DFT results

When an O atom (bonded to 2 Ga and 1 Zn; 2.81 Å from the defect) at an O vacancy holding one H (charge +1; as H on metal; the missing O was bonded to 1 In and 2 Ga; nearest metals Ga at 1.7 Å, In at 2.2 Å, Ga at 2.5 Å, Zn at 3.0 Å and Ga at 3.5 Å) in a-InGaZnO4 (low density, 5.53 g/cc) is calculated with LAK on r²SCAN geometries (remark: such values missed their lab check; a learned potential made the glass), the ¹⁷O quadrupolar coupling constant C_Q is 4.45 MHz.
When ligand exchange between [SiO(OH)3]⁻ and C2H5NO2 yielding [Si(C2H3NO2)(OH)3]⁻ and H2O in aqueous solution (ligand, in any protonation state: acetohydroxamate) is calculated with PBE0-D3(BJ)/SMD//B3LYP-D4 with no outer waters (remark: not checked against measurements, and ωB97M-V/SMD's mean absolute error on binding constants is 8.1 log units), the log K at 25 °C is 3.3.
When a 2-atom Pt cluster on hydroxylated α-Al2O3(0001), with 15.3 bridging OH per nm² (lowest-energy isomer identified, without surface reaction) is calculated with DFT (PBEsol) (remark: the same calculation in r2SCAN+rVV10 missed its lab check), the binding energy per atom relative to isolated adatoms (positive = bound) is 0.85 eV, the dissociation energy for loss of one atom as an isolated adatom is 1.70 eV and the energy per atom relative to the bulk metal is 3.36 eV.
When the reaction Al(iPr-amd)(C2H5)2* → Al(iPr-amd)(C2H5)* + C2H5* on Al/Co-terminated CoAl(110) (iPr-amd: N,N'-diisopropylacetamidinate) is calculated with rev-vdW-DF2 (remark: the saddle has no imaginary mode on a rigid slab), the d(Al–C) at the transition state for the bond being cleaved is 2.33 Å, the net charge on the adsorbate at the saddle point (Bader partitioning) is -0.12 e and the ΔZPE‡ (forward) is 0.05 eV.
When an O atom (neighbours Zn at 1.94 Å (which has 4 O), Ga at 1.96 Å (5 O), Zn at 2.03 Å (6 O), Zn at 2.07 Å (5 O)) in amorphous mixed oxide of indium, gallium and zinc in the atomic proportions 2:1:2 (defect-free, melt-quenched sample 3, broadened by 1 eV, energy scale aligned to the experimental peak of ZnO) is calculated with r²SCAN with a full core hole (remark: not checked against measurements; a learned potential made the glass), the O K-edge XAS peak cross-section (1st of 2 peaks) is 1.31 Mb and the O K-edge XANES peak height (absolute cross section, 2nd of 2 peaks) is 0.85 Mb.
When an N dangling bond (backed by two Si and one Al) near the interface of Si3N4 on the polar faces of Al0.25Ga0.75N (1.2 Å into the amorphous Si3N4 from interface 1, the metal face, (0001), of Al0.25Ga0.75N against Si3N4, total charge 0, reaction: N-H + H′2 → N-H′ + HH′) is calculated with RPBE (remark: one path at one site in one model; an end point may not be fully relaxed; the path dips below its end; not checked against measurements), the final-state energy minus the summed energies of the separate neutral passivated site and gas-phase H2 molecule is 1.54 eV.
When Si_{i} in 4H-SiC (4H polytype, charge +2, C3v symmetry, atom: the defect's Si, with 3 C and 6 Si as neighbours) is calculated with RPBE at r²SCAN's lattice, the highest local vibrational mode (LVM) frequency with only this atom allowed to move is 525 1/cm.
We ran one-shot HSE06 on r²SCAN+rVV10 orbitals and geometries on an M-phase (P21/c) HfO2 (111) film with 5 layers of metal ions and vacuum on both sides (surface loading of 4 H2O for every 49 Å² of each face) (remark: not checked against measurements; sensitive to the arrangement of H; the k-mesh can miss a band edge) and found that its electron affinity measured from the bulk E_C to the mean of the two surface vacuum levels is 1.29 eV.
When the first intermediate in the aqueous cleavage of the Si-N bond of Si(NHSiH3)(OSiH3)(OH)-NHSiH3 (a cluster model of silicon oxynitride) by water (3 further explicit waters, in pure water, associative path; at this point: adduct) is calculated with ωB97M-V/SMD//B3LYP-D4, the Wiberg bond index of the Si–N bond to the leaving group is 0.64, the IAO partial charge of the central Si is 1.77 e and the net atomic charge of the leaving N from IAO population analysis is -1.13 e.
We ran rev-vdW-DF2 with spin-orbit coupling on a MoSe2/WSe2/WSe2 van der Waals heterostructure (bottom/middle/top) in the AbA/BaB/AbA configuration (site letters run upward, cations lowercase and anions uppercase, layers constrained to equal in-plane lattice constants) (remark: not checked against measurements) and found that its layer 2 character of the conduction-band minimum (bottom layer = 1) is 43 % and its layer 3 character of the conduction-band minimum (bottom layer = 1) is 9 %.
When P at the Rh(111)/α-Al2O3(0001) coincidence interface with Al-terminated α-Al2O3 (0.75 nm² of interface per solute atom, surface cell ratio 3:1, relative rotation 30°, residual Al2O3 strain -2.2% / -2.2%) is calculated with RPBE (remark: not checked against measurements; an idealized interface, with no sites tried inside the Al2O3; the cell's two interfaces act on each other across the thin layer), the segregation energy at the most stable site, relative to a substitutional site in bulk Rh (negative = favorable segregation) is -0.89 eV.
We ran HSE06 on r²SCAN geometries on a Ga atom (bonded to 4 O; 3.74 Å from the defect) at an O vacancy (charge 0; the missing O was bonded to 3 Ga; nearest metals Ga at 1.5 Å, Ga at 1.6 Å, Ga at 2.2 Å, Ga at 3.4 Å and Ga at 3.5 Å) in amorphous Ga2O3 (remark: such values missed their lab check; a learned potential made the glass) and found that its quadrupole interaction constant C_Q of the ⁷¹Ga nucleus is 26.3 MHz.